Simulation summary

We ran HSE06 hybrid DFT on a Si dangling bond (backed by three Si, a centre of the Pb family) with added NH2 near the interface of Si(001)/SiO2 interface, model 3 (at a depth of 0.9 Å in the Si from interface 1) (remark: one site in one model; the site was built around H, so may be tight; a lower structure may be missing; not checked against measurements) and found that its binding energy (positive if bound) relative to a free NH2 radical, charge 0 before and after is 3.69 eV, its binding energy (positive if bound) relative to a free NH2 radical (Fermi level at the VBM of Si) is 3.69 eV, its binding energy (positive if bound) relative to a free NH2 radical (Fermi level at mid-gap of Si) is 3.69 eV and its binding energy (positive if bound) relative to a free NH2 radical (Fermi level at the CBM of Si) is 3.41 eV. When a Si dangling bond (backed by three Si) with added NH2 near the interface of HfO2 on Si(001) (0.6 Å beneath the top (001) surface of Si in contact with HfO2, interface 1) is calculated with r2SCAN meta-GGA (remark: one site in one model; the site was built around H, so may be tight; a lower structure may be missing; the passivant also bonds to other atoms; not checked against measurements), the binding energy (positive if bound) relative to a free NH2 radical, charge 0 before and after is 3.23 eV, the binding energy (positive if bound) relative to a free NH2 radical (Fermi level at the VBM of Si) is 3.23 eV, the binding energy (positive if bound) relative to a free NH2 radical (Fermi level at mid-gap of Si) is 3.23 eV and the binding energy (positive if bound) relative to a free NH2 radical (Fermi level at the CBM of Si) is 3.10 eV. We ran HISS on a Si dangling bond (backed by three C) with added NH2 near the interface of SiO2 on the polar faces of 4H-SiC (distance from interface 1 0.8 Å, within 4H-SiC, (0001) Si-face in contact with SiO2) (remark: one site in one model; the site was built around H, so may be tight; a lower structure may be missing; the passivant also bonds to other atoms; not checked against measurements) and found that its binding energy (positive if bound) relative to a free NH2 radical, charge 0 before and after is 3.47 eV, its binding energy (positive if bound) relative to a free NH2 radical (Fermi level at the VBM of 4H-SiC) is 1.48 eV, its binding energy (positive if bound) relative to a free NH2 radical (Fermi level at mid-gap of 4H-SiC) is 3.31 eV and its binding energy (positive if bound) relative to a free NH2 radical (Fermi level at the CBM of 4H-SiC) is 3.34 eV. We ran r2SCAN meta-GGA on a Si dangling bond (backed by one Ge, one O and one Si) with added NH2 near the interface of HfO2/SiO2 on Si0.75Ge0.25(001) strained to Si (0.6 Å into the Si0.75Ge0.25 from interface 1, the upper (001) face of Si0.75Ge0.25 against SiO2) (remark: one site in one model; the site was built around H, so may be tight; a lower structure may be missing; not checked against measurements) and found that its binding energy (positive if bound) relative to a free NH2 radical, charge 0 before and after is 3.94 eV, its binding energy (positive if bound) relative to a free NH2 radical (Fermi level at the VBM of Si0.75Ge0.25) is 3.94 eV, its binding energy (positive if bound) relative to a free NH2 radical (Fermi level at mid-gap of Si0.75Ge0.25) is 3.94 eV and its binding energy (positive if bound) relative to a free NH2 radical (Fermi level at the CBM of Si0.75Ge0.25) is 3.94 eV.